{"compound": "CdC10N2H8Br2", "space_group": "Cmmm, No. 65", "method": "DFT-HSE06", "computed smallest direct gap [eV]": 3.48, "computed electronic band gap Eg with SOC included [eV]": 3.00}